First-principles data

Formula, Symmetry, System, Theory, Remark, Result
CrRh5, "Cmmm, No. 65", "(010)-oriented surface, 16.8 Å film", r2SCAN+rVV10, -, workfunction 5.00 eV
MgCd2STe2, "P3m1, No. 156", "(11-20)-oriented surface, 11.0 Å film", SG4, doubtful: it includes the strain energy of another functional's geometry, γ_surf 0.24 J m-2